As measured, MgF2 (P42/mnm) has a band gap of 12.0 eV. Within PBE0, orthorhombic magnesium fluoride (Imma, orthorhombic) (Imma input geometry) is found to have a calculated lowest direct bandgap of 9.338 eV.